r2SCAN+rVV10 with HSE06 band edges gives interstitial Ag in Mg3CdTe4 (P-43m) (an ordered alloy) (remark: a lower state may be missing; the guest may have taken a host atom's site; spin-orbit coupling matters here, and is left out; less sure for a partly filled d or f shell; the host's gap may be too narrow) a (+/-) CTL above the VBM of 2.45 eV and a (+/-) CTL below the CBM of 0.30 eV.

DD-RSH-CAM predicts that a Pb substitutional on Zn in zinc-blende ZnTe (remark: spin-orbit coupling matters here, and is left out) has a (2+/+) CTL above the VBM of 0.39 eV, a (2+/+) CTL below the CBM of 2.41 eV, a (+/0) CTL above the VBM of 0.85 eV and a (+/0) CTL below the CBM of 1.95 eV.

HISS gives a complex of substitutional Bi and substitutional Sb in diamond cubic Si (net spin 0 μB at charge +2 and 1 μB at charge +1) (remark: the pair isn't bound at some charges; this method missed its lab check) a (2+/+) CTL above the VBM of 1.06 eV and a (2+/+) CTL below the CBM of 0.36 eV.

HSE06 gives a complex of a B substitutional on Si and a C substitutional on Si in β-Si3N4 (net spin 2 μB at charge +1 and 1 μB at charge 0, in a metastable form at charge +1) a (+/0) CTL above the VBM of 0.33 eV and a (+/0) CTL below the CBM of 5.43 eV.

r²SCAN predicts that a complex of a W substitutional on Hf and an O-site vacancy in monoclinic HfO2 (P21/c) (on the O site with 3 Hf neighbours at a mean 2.08 Å, net spin 1 μB at charge +3 and 2 μB at charge +2) (remark: the spin is unsure; the pair isn't bound at some charges; this method missed its lab check) has a (3+/2+) CTL above the VBM of 2.22 eV and a (3+/2+) CTL below the CBM of 2.37 eV.

rev-vdW-DF2 gives free-standing 2H-MoSe2 monolayer with La at the Mo site (remark: such values missed their lab check) a (+/0) CTL above the VBM of -0.19 eV, a (+/0) CTL below the CBM of 1.69 eV, a (+1/0) transition level referenced to vacuum of -5.73 eV, a (0/-) CTL above the VBM of 0.66 eV, a (0/-) CTL below the CBM of 0.84 eV and a (0/-1) transition level referenced to vacuum of -4.88 eV.

r2SCAN with HSE06 band edges predicts that an Ir substitutional on W in O3 W1 (P21/c) (remark: spin-orbit coupling matters here, and is left out; less sure for a partly filled d or f shell; the host's gap is unsure) has a (3+/2+) CTL above the VBM of 0.74 eV, a (3+/2+) CTL below the CBM of 2.36 eV, a (0/-) CTL above the VBM of 1.72 eV, a (0/-) CTL below the CBM of 1.39 eV, a (-/3-) CTL above the VBM of 2.24 eV and a (-/3-) CTL below the CBM of 0.86 eV.

HSE06 gives a complex of a F substitutional on C and a Ga substitutional on Si in 4H-SiC (in its lowest form at each charge) (remark: not checked against measurements) a (2+/0) CTL above the VBM of 1.59 eV, a linear pressure coefficient of ε(+2/0) − E_VBM of 3 meV/GPa and a pressure coefficient of the depth of the (+2/0) charge transition level below the conduction band edge of -1 meV/GPa.

HISS predicts that an Au substitutional on Al in w-AlN (net spin 3 μB at charge +1 and 2 μB at charge 0) (remark: this method missed its lab check) has a (+/0) CTL above the VBM of 1.54 eV and a (+/0) CTL below the CBM of 5.08 eV.

DD-r2SCAN gives a complex of a C substitutional on O and a Sc substitutional on Hf in Hf1 O4 Zr1 (Pc) (an ordered alloy, in its lowest form at each charge) (remark: the spin is unsure; its two charges lie on unlike sites or axes; not checked against measurements) a (+/-) CTL above the VBM of 3.61 eV, a linear pressure coefficient of ε(+1/-1) − E_VBM of 12 meV/GPa and a pressure coefficient of the depth of the (+1/-1) charge transition level below the conduction band edge of 2 meV/GPa.

HSE06 gives the Cl interstitial in Al7 B1 N8 (Cm) (an ordered alloy) (remark: a lower state may be missing; a charge may not be stable; the carriers may be the host's own; the host's gap may be too narrow; this method missed its lab check) a (-/3-) CTL above the VBM of 4.93 eV and a (-/3-) CTL below the CBM of 0.11 eV.

PBEsol on r2SCAN geometries gives an extra Mn atom in fluorosilicate glass (SiOF) with 7% F (mean over cells' lowest sites) (remark: not checked against measurements; the glass is a bond-switching model) a (2+/0) CTL above the VBM of 2.84 eV.